Computed values

ordered Mg0.4Zn0.6O (space group R3m) was studied in MACE-MPA-0 (machine-learned potential), where its frequency of the lowest Γ-point optical mode (negative values denote imaginary frequencies) equals 61.82 cm^-1.